Computed values

formula; case; theory; remark; log10 of the net rate per site in s⁻¹, ignoring competing reactions (150 °C); log10 of the net rate per site in s⁻¹, ignoring competing reactions (250 °C); log10 of the net rate per site in s⁻¹, ignoring competing reactions (350 °C); log10 of the net rate per site in s⁻¹, ignoring competing reactions (450 °C)
a-SiO2 with a surface OH coverage of 4.1 per nm²; reaction O-H* + Si(NCO)4 → O-Si(NCO)3* + HNCO, A = 1.45 nm², P = 10 Pa; transition-state theory on optB88-vdW//r2SCAN+rVV10; "r2SCAN+rVV10 missed its lab check on sticking probabilities; one patch of a glass that a learned potential made; the adsorbed and transition states count from slightly different forms of the surface; the slab has a lower form"; -5.1; -4.8; -4.7; -4.5